Calculated properties

With PBE+D3(BJ), we obtain for a sheet of CuI (copper(I) iodide) in P4/nmm (1 layer) an IP of 4.7 eV. Experimentally, CuI (F-43m) has an ionisation energy of 6 eV (photoemission threshold).
Calculations on a (010) slab of TiMo2 in P2_1/m (8.8 Å film) with PBEsol yield a surface energy σ of 2.7 J m-2.
With PBEsol, we obtain for the (010) surface of IrCu3Al5 in Imm2 (6.5 Å film) a surface energy σ of 1.2 J m-2.
With MACE-MPA-0 (machine-learned potential), we obtain for TiVCo2Si2 in P2_1/m (remark: without LO-TO splitting) a highest optical phonon frequency at Γ of 428 1/cm.